First-principles data

Al2BiSb in P-4m2 by HSE06@PBE → calculated Eg^dir 0.927 eV
Mg2Sc2AlGaO8 in Pm by GGA-PBE → calculated Eg^dir 3.781 eV